crystal; symmetry; system; functional; remark; result
CuBiTe3; Cmc21; -; MACE-MPA-0 (machine-learned potential); -; "arithmetic mean of the Voigt and Reuss shear moduli 10.95 GPa; aggregate Young's modulus Y (VRH) 30.07 GPa; Poisson's ratio from the Hill-averaged bulk and shear moduli 0.373; polycrystalline longitudinal elastic wave velocity v_l 2.862 km s⁻¹; shear sound speed (polycrystalline) 1.287 km s⁻¹; Debye temperature from elastic constants 134.8 K"
BaCdS2O8; R-3; -; MACE-MPA-0 (machine-learned potential); -; "arithmetic mean of the Voigt and Reuss shear moduli 22.75 GPa; aggregate Young's modulus Y (VRH) 58.35 GPa; second-order elastic constant C11 85.90 GPa; second-order elastic constant C12 33.08 GPa; second-order elastic constant C13 33.91 GPa; second-order elastic constant C33 47.15 GPa"
La2Zr2S7; Fd-3m; -; SevenNet-l3i5 (machine-learned potential); -; "arithmetic mean of the Voigt and Reuss shear moduli 25.89 GPa; aggregate Young's modulus Y (VRH) 69.71 GPa; second-order elastic constant C11 115.4 GPa; second-order elastic constant C12 55.49 GPa; second-order elastic constant C44 23.49 GPa; Poisson's ratio from the Hill-averaged bulk and shear moduli 0.346"
WMn4Al; F-43m; -; hybrid DFT (HSE06); doubtful; "arithmetic mean of the Voigt and Reuss shear moduli 59.32 GPa; aggregate Young's modulus Y (VRH) 146.5 GPa; second-order elastic constant C11 165.8 GPa; second-order elastic constant C12 55.00 GPa; second-order elastic constant C44 62.09 GPa; highest spin magnetic moment among all atomic sites 3.979 μ_B"
CoAg6Cu5; Immm; -; PET-OMat-S (machine-learned potential); -; "arithmetic mean of the Voigt and Reuss shear moduli 32.89 GPa; aggregate Young's modulus Y (VRH) 89.62 GPa; Poisson's ratio from the Hill-averaged bulk and shear moduli 0.362; polycrystalline longitudinal elastic wave velocity v_l 3.988 km s⁻¹; shear sound speed (polycrystalline) 1.852 km s⁻¹; Debye temperature from elastic constants 253.1 K"
infinite-layer YNiO2; -; -; hybrid DFT (HSE06); doubtful; "arithmetic mean of the Voigt and Reuss shear moduli 66.34 GPa; aggregate Young's modulus Y (VRH) 175.4 GPa; second-order elastic constant C11 370.2 GPa; second-order elastic constant C12 156.9 GPa; second-order elastic constant C13 41.20 GPa; second-order elastic constant C33 297.7 GPa"
LaZrO2; R-3m; -; SevenNet-l3i5 (machine-learned potential); -; "arithmetic mean of the Voigt and Reuss shear moduli 54.73 GPa; aggregate Young's modulus Y (VRH) 149.8 GPa; second-order elastic constant C11 267.4 GPa; second-order elastic constant C12 168.0 GPa; second-order elastic constant C13 143.2 GPa; second-order elastic constant C33 273.1 GPa"
CuNiPt6; I4/mmm; -; EAM (force field); -; "arithmetic mean of the Voigt and Reuss shear moduli 65.57 GPa; aggregate Young's modulus Y (VRH) 180.3 GPa; second-order elastic constant C11 321.8 GPa; second-order elastic constant C12 215.7 GPa; second-order elastic constant C13 210.9 GPa; second-order elastic constant C33 259.1 GPa"
ordered Ta0.5Nb0.5RuCu2; Pmm2; -; MACE-MPA-0 (machine-learned potential); -; "arithmetic mean of the Voigt and Reuss shear moduli 56.39 GPa; aggregate Young's modulus Y (VRH) 154.0 GPa; Poisson's ratio from the Hill-averaged bulk and shear moduli 0.365; polycrystalline longitudinal elastic wave velocity v_l 4.930 km s⁻¹; shear sound speed (polycrystalline) 2.273 km s⁻¹; Debye temperature from elastic constants 317.2 K"
Mn3FeHg2Al2; Fmmm; with the lattice vectors of Mn3FeZn2Al2; MACE-MPA-0 (machine-learned potential); -; "arithmetic mean of the Voigt and Reuss shear moduli 88.24 GPa; aggregate Young's modulus Y (VRH) 235.1 GPa; Poisson's ratio from the Hill-averaged bulk and shear moduli 0.332; polycrystalline longitudinal elastic wave velocity v_l 5.747 km s⁻¹; shear sound speed (polycrystalline) 2.881 km s⁻¹; Debye temperature from elastic constants 407.1 K"
CdSnO3; R-3c; -; SevenNet-0+D3(BJ) (machine-learned potential); -; "arithmetic mean of the Voigt and Reuss shear moduli 65.86 GPa; aggregate Young's modulus Y (VRH) 174.4 GPa; second-order elastic constant C11 288.0 GPa; second-order elastic constant C12 151.1 GPa; second-order elastic constant C13 107.6 GPa; second-order elastic constant C33 212.7 GPa"
SmIrAl6; P4/mmm; -; SevenNet-0 (machine-learned potential); not the ground state; "arithmetic mean of the Voigt and Reuss shear moduli 24.00 GPa; aggregate Young's modulus Y (VRH) 66.35 GPa; second-order elastic constant C11 135.4 GPa; second-order elastic constant C12 67.67 GPa; second-order elastic constant C13 78.96 GPa; second-order elastic constant C33 124.0 GPa"
PbGe2Si3N8; Pm; -; MACE-MPA-0 (machine-learned potential); -; "arithmetic mean of the Voigt and Reuss shear moduli 52.19 GPa; aggregate Young's modulus Y (VRH) 138.7 GPa; Poisson's ratio from the Hill-averaged bulk and shear moduli 0.329; polycrystalline longitudinal elastic wave velocity v_l 6.254 km s⁻¹; shear sound speed (polycrystalline) 3.157 km s⁻¹; Debye temperature from elastic constants 454.9 K"
SrAl2; P6/mmm; with the lattice vectors of SrGa2; PET-OMAD-S (machine-learned potential); -; "arithmetic mean of the Voigt and Reuss shear moduli 32.14 GPa; aggregate Young's modulus Y (VRH) 80.54 GPa; second-order elastic constant C11 128.9 GPa; second-order elastic constant C12 60.26 GPa; second-order elastic constant C13 25.44 GPa; second-order elastic constant C33 60.40 GPa"
ordered Ca0.5Sr0.5PTe1.5Se1.5; P1; -; PET-MAD-S 1.6+D3(BJ) (machine-learned potential); -; "arithmetic mean of the Voigt and Reuss shear moduli 9.14 GPa; aggregate Young's modulus Y (VRH) 24.42 GPa; Poisson's ratio from the Hill-averaged bulk and shear moduli 0.335"
Ge2HfSiO8; Pmmm; -; MACE-MPA-0+D3(BJ) (machine-learned potential); -; "arithmetic mean of the Voigt and Reuss shear moduli 124.7 GPa; aggregate Young's modulus Y (VRH) 315.9 GPa; Poisson's ratio from the Hill-averaged bulk and shear moduli 0.266; polycrystalline longitudinal elastic wave velocity v_l 7.629 km s⁻¹; shear sound speed (polycrystalline) 4.306 km s⁻¹; Debye temperature from elastic constants 664.8 K"
LuAl2CNO; R-3m; -; MACE-MPA-0+D3(BJ) (machine-learned potential); -; "arithmetic mean of the Voigt and Reuss shear moduli 120.8 GPa; aggregate Young's modulus Y (VRH) 298.7 GPa; second-order elastic constant C11 380.9 GPa; second-order elastic constant C12 129.3 GPa; second-order elastic constant C13 103.9 GPa; second-order elastic constant C33 286.5 GPa"
ordered Hg0.2Zn0.8S0.2Se0.8; R3m; -; Stillinger-Weber (force field); -; "arithmetic mean of the Voigt and Reuss shear moduli 26.33 GPa; aggregate Young's modulus Y (VRH) 69.64 GPa; second-order elastic constant C11 99.86 GPa; second-order elastic constant C12 47.26 GPa; second-order elastic constant C13 46.02 GPa; second-order elastic constant C33 111.1 GPa"
KScTe2; R-3m; -; DFT (PBEsol); -; "arithmetic mean of the Voigt and Reuss shear moduli 20.03 GPa; aggregate Young's modulus Y (VRH) 50.06 GPa; second-order elastic constant C11 63.15 GPa; second-order elastic constant C12 17.71 GPa; second-order elastic constant C13 20.64 GPa"
Nb2W4Mo3; P-3m1; -; SevenNet-0 (machine-learned potential); -; "arithmetic mean of the Voigt and Reuss shear moduli 38.97 GPa; aggregate Young's modulus Y (VRH) 111.5 GPa; second-order elastic constant C11 320.8 GPa; second-order elastic constant C12 247.8 GPa; second-order elastic constant C13 233.3 GPa; second-order elastic constant C33 322.5 GPa"
ordered Cd0.6Hg0.4Se0.8Te0.2; R3m; -; DFT (r2SCAN); -; "arithmetic mean of the Voigt and Reuss shear moduli 14.10 GPa; aggregate Young's modulus Y (VRH) 38.52 GPa; second-order elastic constant C11 71.55 GPa; second-order elastic constant C12 38.59 GPa; second-order elastic constant C13 33.94 GPa; second-order elastic constant C33 76.47 GPa"
Fe2RuB3; R32; -; PET-OMat-S (machine-learned potential); -; "arithmetic mean of the Voigt and Reuss shear moduli 157.1 GPa; aggregate Young's modulus Y (VRH) 399.8 GPa; second-order elastic constant C11 445.0 GPa; second-order elastic constant C12 186.0 GPa; second-order elastic constant C13 198.1 GPa; second-order elastic constant C33 609.4 GPa"
Hf5CrN6; C2/m; -; SevenNet-0 (machine-learned potential); not the ground state; "arithmetic mean of the Voigt and Reuss shear moduli 61.73 GPa; aggregate Young's modulus Y (VRH) 169.3 GPa; Poisson's ratio from the Hill-averaged bulk and shear moduli 0.371; polycrystalline longitudinal elastic wave velocity v_l 4.897 km s⁻¹; shear sound speed (polycrystalline) 2.218 km s⁻¹; Debye temperature from elastic constants 331.4 K"
SiGe; Pnnm; on the lattice of SiSn; GFN1-xTB (tight binding); -; "arithmetic mean of the Voigt and Reuss shear moduli 27.54 GPa; aggregate Young's modulus Y (VRH) 70.85 GPa; Poisson's ratio from the Hill-averaged bulk and shear moduli 0.286; polycrystalline longitudinal elastic wave velocity v_l 5.462 km s⁻¹; shear sound speed (polycrystalline) 2.989 km s⁻¹; Debye temperature from elastic constants 330.2 K"